Within HISS, an O vacancy near the interface of nitrided SiO2 on Si(001) (4.0 Å into the amorphous SiO2 from interface 1, at a site bonded to 2 Si) (remark: one site in one model; shallow levels aren't counted) is found to have a thermodynamically stable charge state across the entire band gap of Si of 0.00 e.